| Crystal | Symmetry | Case | Method | Average nearest-neighbor outward relaxation at the defect site [Å] | Largest atomic shift in the host crystal [Å] |
|---|---|---|---|---|---|
| PdAg3 | P63/mmc, No. 194 | neutral antisite Ag on the Pd sublattice (AgPd), supercell size: 24 atoms | r2SCAN meta-GGA | 0.014 | 0.016 |
| MgPbSe2 | P-1, No. 2 | neutral Se vacancy (VSe) (next to 3 Mg and 3 Pb), supercell size: 32 atoms | r2SCAN meta-GGA | 0.035 | 0.362 |
| HfPd6In | P4/mmm, No. 123 | neutral antisite In on the Pd sublattice (InPd) (next to 4 In and 8 Pd), supercell size: 32 atoms | r2SCAN meta-GGA | 0.034 | 0.141 |
| TiNb2WAl12 | Cmm2, No. 35 | neutral antisite Ti on the Al sublattice (TiAl) (next to 8 Al, 2 Ti and 2 W), supercell size: 48 atoms | r2SCAN meta-GGA | -0.007 | 0.051 |
| CuGaSi2O6 | R3, No. 146 | neutral O vacancy (VO) (next to 1 Cu and 2 Si), supercell size: 40 atoms | r2SCAN meta-GGA | -0.267 | 0.870 |
| Ta3CrAl2C2 | P3m1, No. 156 | neutral Cr vacancy (VCr), supercell size: 32 atoms | r2SCAN meta-GGA | 0.019 | 0.079 |
| La2Au3Cu | Pmm2, No. 25 | neutral antisite La on the Au sublattice (LaAu) (next to 3 Au), supercell size: 24 atoms | r2SCAN meta-GGA | 0.074 | 0.529 |
| G-phase Ti6Ni7Al16 | - | neutral Al vacancy (VAl) (12-fold site), supercell size: 29 atoms | r2SCAN meta-GGA | -0.039 | 0.112 |
| Zr4Au3In | P4/mmm, No. 123 | neutral Au vacancy (VAu) (site 2 of 3), supercell size: 32 atoms | r2SCAN meta-GGA | 0.013 | 0.145 |
| CaPt3Cu2 | P6/mmm, No. 191 | neutral Cu vacancy (VCu), supercell size: 36 atoms | r2SCAN meta-GGA | -0.033 | 0.146 |
| Zn2SSe | Pm, No. 6 | neutral Zn vacancy (VZn) (site 2 of 6), supercell size: 24 atoms | r2SCAN meta-GGA | -0.023 | 0.090 |
| Sr3Ta2TiO9 | P-3m1, No. 164 | neutral Sr vacancy (VSr) (site 1 of 2), supercell size: 45 atoms | r2SCAN meta-GGA | 0.085 | 0.095 |